Computed values

DFT-PBEsol gives In2PSb [R3m] a calculated band-gap energy of 0.00 eV. DFT-PBE predicts that orthorhombic Ag<sub>2</sub>AsAu [#63] has an average volume per atom of 21.0 Å³/atom. RPBE predicts that tetragonal CoCrMnRh [#123] (superlattice with a 2 + 2 repeat) (remark: doubtful: it includes the strain energy of another functional's geometry) has a formation energy of 0.04 eV per atom. DFT (LDA) predicts that a 2D form of GeSc<sub>2</sub>Se<sub>2</sub>Te<sub>2</sub> (bilayer, 0° twist, Se atop Ge) has a bilayer E<sub>bind</sub> per unit area of 0.206 J/m^2. PET-MAD-S 1.6+D3(BJ) (machine-learned potential) gives tetragonal BaO<sub>6</sub>SrTi<sub>2</sub> [#123] (superlattice with a 1 + 1 repeat) an average volume per atom of 12.2 Å³/atom. r2SCAN+rVV10 predicts that hexagonal Cd<sub>2</sub>SeTe [#186] has a calculated band-gap energy of 0.59 eV. r2SCAN+D3(BJ) predicts that a sheet of WSTe (two layers, turned 180°, S over a hollow) has a bilayer E<sub>bind</sub> per unit area of 0.412 J/m^2. HSE06@PBE gives a sheet of Ga2TeSe (two layers, parallel, Se over Te) a calculated band-gap energy of 1.55 eV.